Simulation summary

According to r2SCAN meta-GGA, a Ga atom (bonded to 4 O at 1.79 to 1.91 Å) in non-crystalline InGaZnO<sub>4</sub> (quenched sample no. 5, free of defects) (remark: such values missed their lab check; a learned potential made the glass) has a NQCC C_Q for Ga-71 of 21.7 MHz and an electric field gradient asymmetry parameter of 0.75.